Computed values

At the ωB97M-V//r2SCAN+rVV10 level, the reaction O-H* + RuCp2 → O-Ru(C5H5)* + CpH (RuCp2 = bis(cyclopentadienyl)ruthenium) on a-Si2N2O with NH2, OH and NH surface densities of 1.7, 3.4 and 3.4 nm⁻² (supercell area of 1.18 nm²) (remark: not checked against measurements; its edge-sharing tetrahedra may be unusually reactive; one patch of a glass that a learned potential made; the slab has a lower form) shows an energy of the adsorbed products relative to the separated reactants of 0.84 eV, an overall energy change of reaction from isolated reactants to isolated products of 2.37 eV and a byproduct desorption energy, E_des of 1.52 eV.
At the optB88-vdW//r2SCAN+rVV10 level, the reaction Ru(chd)(CO)2* + H2 → RuH(CO)2(chd·H)* (and then RuC8H10O2 leaves to the gas) on a-Al2O3:OH (7.2 per nm²) with Ru(chd)(CO)2* from the Ru(chd)(CO)3 → Ru(chd)(CO)2* + CO step (supercell area of 1.11 nm²) (remark: not checked against measurements; one patch of a glass that a learned potential made; the path runs on past a lower product; the slab has a lower form) shows an energy of the adsorbed products relative to the separated reactants of 0.57 eV, an overall energy change of reaction from isolated reactants to isolated products of 1.68 eV and a byproduct desorption energy, E_des of 1.12 eV.
According to HSE06-D3(BJ)//r2SCAN+rVV10, the reaction O-[C3H9Si]* + MoCl5 → O-MoCl4* + [C3H9Si]Cl at a full inhibitor layer of (dimethylamino)trimethylsilane (bound by SiMe3(NMe2) + H* → SiC3H9* + C2H7N; 2.3 per nm²), less one molecule per cell, on hydroxylated rutile SnO2(110), with 4.7 terminal OH and 4.7 bridging OH per nm² (1.29 nm² cell) (remark: not checked against measurements; sensitive to the slab's thickness) has an energy of the adsorbed products relative to the separated reactants of -1.88 eV and an overall energy change of reaction from isolated reactants to isolated products of -1.06 eV.
According to optB88-vdW//r2SCAN+rVV10, the reaction O-H* + HfCp(OMe)3 → O-Hf(C5H5)(OMe)2* + MeOH (HfCp(OMe)3 = (cyclopentadienyl)trimethoxohafnium) at a full inhibitor layer of acetic acid (bound by AcOH + OH* → C2H3O2* + H2O; 6.7 per nm²), less one molecule per cell, on a-HfO2 with an OH site density of 6.7 sites/nm² (supercell area of 1.19 nm²) (remark: not checked against measurements; one patch of a glass that a learned potential made; other bonds change too) has an overall energy change of reaction from isolated reactants to isolated products of -0.17 eV.
According to optB88-vdW//r2SCAN+rVV10, the reaction Hf(NEtMe)4 → C12H31HfN4* + H* (by C-H scission, on the surface's metal atoms; Hf(NEtMe)4 = tetrakis(ethylmethylamido)hafnium) on distorted cubic TaN(100), bare (supercell area of 1.54 nm²) (remark: not checked against measurements; a structure isn't fully relaxed; its electronic state is in doubt; the ideal slab's distortion is peculiar to this cell) has an adsorbed-product state energy with respect to the isolated reactants (with annealing of the surface) of -4.12 eV.
At the r2SCAN+rVV10 level, the reaction Si-H* + Ru(dmbd)(CO)3 → Si-Ru(CO)3(dmbd·H)* (Ru(dmbd)(CO)3 = tricarbonyl(2,3-dimethylbutadiene)ruthenium) on dimerized Si(100)-(2×1) slab bearing one NH2 per dimer along one side of the row and one H per dimer along the other (supercell area of 1.18 nm²) (remark: not checked against measurements) shows an energy of the adsorbed products relative to the separated reactants of -0.17 eV.
According to RPBE//r2SCAN+rVV10, the reaction Ru(dmbd)(CO)3 → Ru(dmbd)(CO)2* + CO* (Ru(dmbd)(CO)3 = tricarbonyl(2,3-dimethylbutadiene)ruthenium) on clean NiAl(110) (supercell area of 0.92 nm²) (remark: not checked against measurements) has an adsorbed-product state energy with respect to the isolated reactants (with annealing of the surface) of 0.20 eV.
At the rev-vdW-DF2//r2SCAN+rVV10 level, the reaction Mo(NtBu)2(NMe2)2 → Mo(NtBu)2(NMe2)* + NMe2* (Mo(NtBu)2(NMe2)2 = bis(tert-butylimido)bis(dimethylamido)molybdenum) on clean Co(0001) (supercell area of 1.47 nm²) (remark: not checked against measurements) shows an energy of the adsorbed products relative to the separated reactants of -3.06 eV.